Computed values

Compound & Symmetry & System & experimental value & Functional & Remark & Result \\
\hline
AlPd2Hf & No. 194 & - & - & AM05 & - & density of states within about 0.2 eV of the Fermi energy 0.557 states/eV per atom \\
Cu2PtPdO4 & No. 10 & - & - & LDA & - & volume per atom 11 Å³ per atom \\
ZnCoSr2O2S2 & No. 156 & - & - & HSE & - & largest on-site spin moment 2.589 μB; median optical transition energy 8.329 eV \\
PbTm3Ge & No. 221 & - & - & GGA-PBEsol & - & formation energy -0.4 eV atom⁻¹ \\
Ga3YB4O12 & No. 155 & at p = 16 GPa & - & HSE & - & lattice parameter a 9.303 angstrom; lattice constant c 7.141 angstrom; mass density 4.964 g/cm³; mean nearest-neighbor separation 1.480 angstrom; average distance from the Ga site to its 6 nearest neighbors 1.924 angstrom \\
Fe2As2O7 & No. 14 & lattice parameters set to Fe2P2O7 values & - & HISS & - & magnetic moment 0.7 Bohr magnetons per atom \\
InGeTe3 & R-3 & -3% biaxial strain in the (0001) plane & - & HSE06+D3 & - & calculated Eg^dir 0.955 eV; strain energy per atom 19.00 meV atom⁻¹; avg. in-plane stress (+ = tension) -3.204 GPa \\
Co2MnTi & No. 123 & - & - & LDA & - & volume per atom 11 Å³ per atom \\
1T-PtSe2 & No. 164 & - & PtSe2 (1T, P-3m1): band gap = 0.62 eV (film, bilayer, scanning tunneling spectroscopy) & rVV10 & - & calculated bandgap 0.0 eV \\
tetragonal RuSrO3 & No. 140 & +2.4% equibiaxial strain in (100), other strain components zero & - & PET-OMat-S (machine-learned potential) & - & strain energy per atom 15.35 meV atom⁻¹; avg. in-plane stress (+ = tension) 7.850 GPa \\
LiCa4TaNb2O12 & I4/mmm & - & - & HSE & - & mass density 4.850 g/cm³; mean nearest-neighbor separation 2.109 angstrom; lattice parameter a 7.917 angstrom; lattice constant c 7.931 angstrom; average distance from the Ca site to its 12 nearest neighbors 2.801 angstrom \\
1T-TiTe2 & No. 164 & under uniaxial strain of +0.5% in the [11-20] direction & - & TASK & - & density of states within about 0.2 eV of the Fermi energy 0.356 states/eV per atom; mean Fermi velocity ⟨vF⟩ 3.909 10⁵ m/s \\
C7H9NO6S & No. 2 & at p = 0.5 GPa & - & rVV10 & without LO-TO splitting & highest phonon wavenumber at q = 0 (without LO–TO splitting) 3137 1/cm \\
ScYCS & No. 186 & - & - & PET-OMAD-S (machine-learned potential) & - & c44 88.50 GPa; VRH Poisson's ratio 0.205; speed of sound (longitudinal, polycrystalline) 7.109 km s⁻¹; aggregate shear-wave velocity VS 4.332 km s⁻¹; ΘD (elastic) 557.2 K \\
vacancy-ordered double perovskite Cs2TeBr6 & No. 225 & under uniaxial strain of +1.5% in the [001] direction & - & PET-MAD-S 1.6 (machine-learned potential) & - & strain energy per atom 0.277 meV atom⁻¹; uniaxial stress (tension positive) 0.186 GPa \\
PbCo2Nb & No. 225 & lattice parameters set to NbCo2Sn values & - & SCAN & - & magnetic moment 0.7 Bohr magnetons per atom \\